When RbNdO2 (R-3m) is calculated with r²SCAN, the rms displacement along one axis at 298 K (Rb) is 0.116 Å, the rms displacement along one axis at 298 K (Nd) is 0.073 Å and the rms displacement along one axis at 298 K (O) is 0.088 Å. We ran HSE06 + SOC on holes in the valence band of SrZnSn (P6_3/mmc) and found that its Seebeck coefficient at 900 K (doping 1e+18 per cm³) is -19 μV/K, its Seebeck coefficient at 900 K (doping 1e+19 per cm³) is -17 μV/K and its Seebeck coefficient at 900 K (doping 1e+20 per cm³) is 11 μV/K.